Computed values

Compound; Case; Theory; Remark; Result
α-cristobalite SiO2(101) with 4.9 single Si-OH groups per nm²; "reaction O-AlMe(OiPr)* → O-AlMe(OH)* + MeCH=CH2 (alkene elimination; following O-H* + AlMe2(OiPr) → O-AlMe(OiPr)* + CH4; the grafted Al is bonded to one O and one OH of the surface), periodic surface cell, 1.63 nm²"; r2SCAN+rVV10; -; "O-H distance at the transition state (a bond that the reaction forms, shorter of two) 0.99 Å; O-H distance at the transition state (a bond that the reaction forms, longer of two) 1.37 Å; O-C distance at the transition state (a bond that the reaction breaks) 2.14 Å; C-H distance at the transition state (a bond that the reaction breaks) 1.27 Å; O-H distance at the transition state (a bond that the reaction breaks) 1.68 Å; lower bound on the transition state's imaginary frequency 668 cm-1"
pristine MgO(100); "etch step *OH + *OH → *O + H2O(g) (H2O forming from OH and a neighbouring OH; once the site has reacted with 2 HCl), supercell cross-section 1.41 nm²"; r2SCAN+rVV10; the saddle covers only a later part of the step; "O-H distance at the transition state (a bond that the reaction forms) 1.06 Å; O-H distance at the transition state (a bond that the reaction breaks) 1.50 Å; O-Mg distance at the transition state (a bond that the reaction breaks, shortest of 5) 2.06 Å; O-Mg distance at the transition state (a bond that the reaction breaks, longest of 5) 3.57 Å; lower bound on the transition state's imaginary frequency 602 cm-1"
bare anatase TiO2(101); "etch step *OH + *OH → *O + H2O(g) (H2O forming from OH and a neighbouring OH; once the site has reacted with 2 HF), 1.16 nm² cell"; r2SCAN+rVV10; -; "O-H distance at the transition state (a bond that the reaction forms) 1.21 Å; O-H distance at the transition state (a bond that the reaction breaks) 1.27 Å; O-Ti distance at the transition state (a bond that the reaction breaks, shorter of two) 2.17 Å; O-Ti distance at the transition state (a bond that the reaction breaks, longer of two) 2.24 Å; lower bound on the transition state's imaginary frequency 928 cm-1"
clean (110) facet of W; "reaction Hacac → acac* + H* (by O-H scission; Hacac = acetylacetone (enol)), simulation cell cross-section 1.13 nm²"; r2SCAN+rVV10; -; "O-H distance at the transition state (a bond that the reaction breaks) 1.30 Å; lower bound on the transition state's imaginary frequency 1357 cm-1"